Computed values

DFT (r2SCAN) run on InGaZnO4 (amorphous, quench rate = 270 K/ps), O atom (bonded to 3 In and 1 Zn; 3.36 Å from the defect) at an O vacancy holding two H (charge +2; as one H on metal and a hydroxyl; the missing O was bonded to 2 In and 2 Ga; nearest metals Ga at 1.8 Å, In at 2.0 Å, Ga at 2.4 Å, In at 2.6 Å and In at 3.7 Å) (remark: not checked against measurements; a learned potential made the glass; without the cell's charged background, about 0.2 eV higher per unit of positive charge; with the core hole its sign may differ) finished: initial-state chemical shift of the O 1s binding energy from its mean in the defect-free film = 0.42 eV, O 1s BE shift (initial state only, same atom, defective minus pristine) = 0.12 eV
DFT (r2SCAN) run on amorphous In-Ga-Zn oxide (In:Ga:Zn = 5:1:3), O atom (bonded to 2 In and 1 Ga; 2.67 Å from the defect) at an O vacancy holding two H (charge +2; as one H on metal and a hydroxyl; the missing O was bonded to 3 In and 1 Ga; nearest metals Ga at 1.8 Å, In at 2.3 Å, In at 2.3 Å, In at 2.3 Å and In at 3.5 Å) (remark: not checked against measurements; a learned potential made the glass; without the cell's charged background, about 0.2 eV higher per unit of positive charge; with the core hole its sign may differ) finished: initial-state chemical shift of the O 1s binding energy from its mean in the defect-free film = 0.50 eV, O 1s BE shift (initial state only, same atom, defective minus pristine) = 0.55 eV
DFT (r2SCAN) run on amorphous 1:3:6 indium-gallium-zinc oxide, O atom (bonded to 3 Zn; 3.23 Å from the defect) at an O vacancy (charge 0; the missing O was bonded to 2 Ga and 2 Zn; nearest metals Ga at 1.4 Å, Ga at 1.6 Å, Zn at 2.1 Å, Zn at 2.5 Å and Zn at 3.3 Å) (remark: not checked against measurements; a learned potential made the glass; with the core hole its sign may differ) finished: initial-state chemical shift of the O 1s binding energy from its mean in the defect-free film = -0.74 eV, O 1s BE shift (initial state only, same atom, defective minus pristine) = 0.12 eV